DFT results

compound, symmetry, functional, result
Zr3AlC (zirconium aluminum carbide), Pm-3m, G0W0@r²SCAN, lifetime of electrons at 2 eV by G0W0 4.3 fs; inelastic mean free path of electrons at 2 eV by G0W0 1.6 nm; inelastic mean free path of electrons at 5 eV by G0W0 0.4 nm; lifetime of holes at 2 eV by G0W0 8.3 fs; inelastic mean free path of holes at 2 eV by G0W0 1.9 nm
Mg3TcN4 (magnesium technetium nitride), Pmn2_1, G0W0@r²SCAN, lifetime of electrons at 2 eV by G0W0 1.2 fs; inelastic mean free path of electrons at 2 eV by G0W0 0.2 nm; inelastic mean free path of electrons at 5 eV by G0W0 0.47 nm